Formula  Symmetry  Case  Method  Remark  Magnetic moment per atom [μB per atom]
NaTl2CrCl6  #164  (11-20)-oriented surface, d_slab = 10.3 Å  r2SCAN  -  0.3
W4ReS9Te  #8  -  r²SCAN+D3(BJ)  -  0.1
UMn4P2  #136  (100)-oriented surface, d_slab = 3.5 Å  LDA  doubtful  0.6
Hf2TiCrN4  #119  -  r2SCAN  -  0.4
RuRh3  -  (100) film, thickness ≈ 8 Å, Co substituted for the outermost Ru  HSE06  -  0.9
RuNi5  #59  (010)-oriented surface, d_slab = 11.2 Å  r²SCAN+rVV10  -  0.9
Cs2MoOBr5  #107  (100)-oriented surface, d_slab = 11.2 Å  PBEsol  -  0.1
Ir2Co  #12  (100)-oriented surface, d_slab = 18.6 Å  SOGGA  -  0.6
HfNi8  I4/mmm  -  r2SCAN  -  0.4
Fe4CoPdNi2  #107  (100)-oriented surface, d_slab = 9.0 Å  r2SCAN  -  2.0
MnSn2O2Cl2  #12  sheet, 1L  vdW-DF-cx  not the ground state  0.7
CoPt2  I41/amd  (110) surface, 4.0 Å film  PBEsol  -  1.0
Mo3PdSe8  #148  -  r2SCAN  -  0.3
MgVN2  R-3m  (11-20) surface, 4.3 Å film  LDA  -  0.0
CuC4N6  #136  -  AK13  -  0.1
MnFeAl2  I-4m2  (100) surface, 7.2 Å film  r2SCAN  -  1.4
Sc3HfCu2  P4mm  (110) surface, 6.7 Å film  PBEsol  -  0.0
MnRh2Ga  #225  (110)-oriented surface, d_slab = 10.6 Å  WC  -  1.1
FeCo2Pt3Ni2  #99  (110)-oriented surface, d_slab = 3.8 Å  PBEsol  -  1.2
Mn2Ga3  #83  (110)-oriented surface, d_slab = 8.5 Å  r2SCAN  -  1.4
Fe6Co  #139  (001)-oriented surface, d_slab = 9.8 Å  BEEF-vdW  -  2.5
CaNiO3  #140  (100)-oriented surface, d_slab = 7.6 Å  vdW-DF2  -  0.1
Co2Hf3Ge4  #12  (010)-oriented surface, d_slab = 6.0 Å  r2SCAN  -  0.3
Sc2Co3Al  #194  (10-10)-oriented surface, d_slab = 8.7 Å  HSE06  doubtful  0.7